bilayer of PtSSe (S-Pt-Se from the bottom) on PtSSe (Se-Pt-S from the bottom) in AcB BaC stacking, bottom-up stacking notation, uppercase anions by HSE06-D3(BJ) on r2SCAN+rVV10 geometries (remark: not checked against measurements; sensitive to the layer spacing, which this method didn't relax) → relative stacking energy, referenced to AcB CbA 141.43 meV per unit cell
bilayer of BiTeBr (Te-Bi-Br from the bottom) on BiTeBr (Br-Bi-Te from the bottom) in AcB AcB stacking, bottom-up stacking notation, uppercase anions by DFT (LDA) (remark: not checked against measurements) → relative stacking energy, referenced to AcB CbA -37.20 meV per unit cell, interlayer spacing d (between the facing atomic planes) 2.827 Å, interlayer C-mode frequency (rigid-layer approximation) 19.6 cm⁻¹, rigid-layer breathing mode frequency 26.5 cm⁻¹
bilayer of SnSSe (S-Sn-Se from the bottom) on SnSSe (Se-Sn-S from the bottom) midway between AcB CbA and AcB AcB stacking, bottom-up stacking notation, uppercase anions by rev-vdW-DF2 (remark: not checked against measurements; sensitive to the choice of valence shells) → relative stacking energy, referenced to AcB CbA 6.38 meV per unit cell, interlayer spacing d (between the facing atomic planes) 3.042 Å
bilayer of BiTeI (Te-Bi-I from the bottom) on BiTeI (I-Bi-Te from the bottom) with its upper layer shifted 7/12 of the cell's long diagonal from AcB BaC stacking, sites lettered from the bottom, anions in capitals, AcB CbA is at 1/3 by r2SCAN+rVV10 (remark: not checked against measurements) → relative stacking energy, referenced to AcB CbA 1.06 meV per unit cell, interlayer spacing d (between the facing atomic planes) 3.278 Å